RbCuTe (P2₁3, cubic) by DFT-PBEsol => magnetization M 0.00 Bohr magnetons per atom
HfPt₅Si (P4/mmm, tetragonal) by DFT-r2SCAN => magnetization M 0.00 Bohr magnetons per atom
ZrFe2Si2 (I4/mmm) by DFT-r2SCAN => magnetization M 1.01 Bohr magnetons per atom
K4MnNb2Te8 (P-1) by r2SCAN+rVV10 => magnetization M 0.00 Bohr magnetons per atom
AlSbTe₃ (R3m, rhombohedral) by r2SCAN+rVV10 => magnetization M 0.00 Bohr magnetons per atom
Y5AgSe8 (C2/m) by DFT-r2SCAN => magnetization M 0.00 Bohr magnetons per atom
RaCu16Hg7Ge8S32 (P-42m) by r2SCANh => magnetization M 0.00 Bohr magnetons per atom
AlPoI (P21/c) by r2SCAN+rVV10 => magnetization M 0.00 Bohr magnetons per atom
Ta2O5 (I41/amd) by DFT-r2SCAN => magnetization M 0.00 Bohr magnetons per atom
Mg₅Bi₂Te₂ (P4₂/nmc, tetragonal) by r2SCAN+rVV10 => magnetization M 0.00 Bohr magnetons per atom
NiHf₁₁O₂₄ (P1̄, triclinic) by DFT-r2SCAN => magnetization M 0.00 Bohr magnetons per atom
NaBi₃O₈ (C2/m, monoclinic) by r2SCAN+rVV10 => magnetization M 0.00 Bohr magnetons per atom
Li₂PaI₆ (P3̄1c, trigonal) by r2SCAN+rVV10 (remark: the magnetic order is undecided) => magnetization M 0.00 Bohr magnetons per atom
Mg2SbBO6 (Pnma) by DFT-r2SCAN => magnetization M 0.00 Bohr magnetons per atom
BaCaFeCu₃As₄ (Cmmm, orthorhombic) by DFT-r2SCAN => magnetization M 0.00 Bohr magnetons per atom
Li₅V₄B₁₀F₂ (R3̄m, rhombohedral) by DFT-r2SCAN => magnetization M 0.00 Bohr magnetons per atom
CuTcO₄ (P3₁21, trigonal) by r2SCAN+U+rVV10 => magnetization M 0.00 Bohr magnetons per atom
ordered HfGe₀.₅Si₁.₅ (Amm2, orthorhombic) by DFT-r2SCAN => magnetization M 0.00 Bohr magnetons per atom
Bi₃B₅O₁₂ (Pnma, orthorhombic) by HSE06+D3 => magnetization M 0.00 Bohr magnetons per atom
BaAg (Cmcm, orthorhombic) by r2SCAN+rVV10 => magnetization M 0.00 Bohr magnetons per atom
LuV₁₈Te₂₃Se₁₀S₃ (Pm, monoclinic) by DFT-r2SCAN => magnetization M 0.46 Bohr magnetons per atom
LiPrMo₂O₈ (P2/c, monoclinic) by r2SCANh (remark: 4f moments left out) => magnetization M 0.00 Bohr magnetons per atom
CsAg₂Se₂ (I4/mmm, tetragonal) by DFT-r2SCAN => magnetization M 0.00 Bohr magnetons per atom
Hf₅Sn₂C₄ (P3̄m1, trigonal) by DFT-r2SCAN => magnetization M 0.00 Bohr magnetons per atom